First-principles data

r2SCAN+rVV10 predicts that Nb2VGa2 [No. 127] has a formation energy per atom of -0.4 eV per atom.

DFT (r2SCAN) gives CsAuSi2Cl6 [No. 205] a formation energy per atom of -1.3 eV per atom.